First-principles data

PBEsol run on beta-silicon nitride, Pt(i) center, neutral finished: platinum–nitrogen distance for the 3 closest nitrogen neighbors = 2.36 Å, Pt–N bond-stretching stiffness for each of the 3 N atoms closest to Pt = 1.5 eV/Å²